Within r²SCAN on HSE06 geometries, tungsten on the hafnium site in hafnium(IV) oxide (Pca2_1) (charge -3, spin 1/2, about C1 symmetry, nucleus: W with 5 O at 2.03 to 2.32 Å and 1 Hf at 2.92 Å, part of the defect and with the most spin) (remark: the electron may be partly the host's own) is found to have a Voronoi spin population of the atom of 0.814 electrons.